DFT results

According to HSE06 on r2SCAN geometries, an O atom (bonded to 3 Ga; 3.65 Å from the defect) at interstitial H (charge +1; as a hydroxyl; nearest metals Zn at 2.4 Å, In at 2.6 Å, In at 2.9 Å, In at 3.1 Å and Ga at 3.2 Å) in amorphous InGaZnO4 of low density (5.24 g/cm³) (remark: such values missed their lab check; a learned potential made the glass) has a ¹⁷O quadrupolar coupling constant C_Q of 6.54 MHz.